DFT results

We ran PET-OMat-S (machine-learned potential) on intermetallic Zr5GaCd2 in I4/mcm and found that its energy of formation is -0.18 eV per atom.
When intermetallic La5Ru2Ga in Fmmm is calculated with rev-vdW-DF2, the density of states within about 0.4 eV of the Fermi level is 0.868 states/eV per atom.
We ran DFT (r2SCAN) on the (100) surface of zirconium titanium germanide Zr2TiGe2 in P4/mbm (film thickness 10.4 Å) and found that its density of states within about 0.2 eV of the Fermi level is 1.022 states/eV per atom.
We ran DFT (PBEsol) on iridium replacing platinum (Ir_Pt) in Cr3Si-type PtMo3 (12.5% Ir doping) (remark: doubtful) and found that its density of states within about 0.4 eV of the Fermi level is 1.010 states/eV per atom.
We ran r2SCAN+rVV10 on the (110) surface of Mn2FePdNi2 in P4mm (5.8 Å film) and found that its net moment is 2.21 μB per atom.
We ran DFT (r2SCAN) on the (100) surface of Fe4Ni5 in I4/mmm (15.0 Å film) and found that its surface energy is 2.59 J/m².
When BaVSnF6 in P1 is calculated with PBEsol+DMFT, the largest lasting moment of a d shell in the paramagnet is 2.953 μB and the largest instantaneous moment of a d shell is 2.996 μB.
When the sodium silver carbide NaAgC2 in P4/mmm is calculated with DFT (PBEsol), the mean electron mass is 0.34 electron masses.
We ran DFT (r2SCAN) on antimony replacing tin (Sb_Sn) in intermetallic CoSn2 in I4/mcm (25% Sb doping) and found that its density of states within about 0.4 eV of the Fermi level is 0.514 states/eV per atom.
When YPd3AuB in P6/mmm is calculated with DFT (PBEsol), the density of states within about 0.4 eV of the Fermi level is 0.374 states/eV per atom.
When intermetallic Co3GaAl2Zn in C2/m is calculated with DFT (r2SCAN) (remark: doubtful), the volume is 12.8 Å³ per atom.
When a (100) surface slab of La3B2N4 (approximately 7 Å thick) is calculated with MVS, the density of states within about 0.2 eV of the Fermi level is 0.303 states/eV per atom.
When the neutral palladium vacancy (V_Pd) (4-fold site) in lanthanum palladium silver phosphide La2Pd3AgP4 in P-4m2 (simulation box of 40 atoms) is calculated with r2SCAN+SOC, the density of states within about 0.4 eV of the Fermi level is 0.316 states/eV per atom.
We ran DFT (r2SCAN) on the (001) surface of intermetallic Fe2Pd5 in C2/c (film thickness 3.5 Å) and found that its net moment is 1.23 μB per atom.
We ran rVV10 on a 2D sheet of magnesium molybdenum fluoride MgMoF6 in C2/m (layer count 1) and found that its cleavage energy is 0.29 J/m².
When the (11-20) surface of Pt2AuZn7 in P3m1 (6.4 Å film) is calculated with vdW-DF3-opt1 (remark: doubtful), the density of states within about 0.2 eV of the Fermi level is 0.415 states/eV per atom.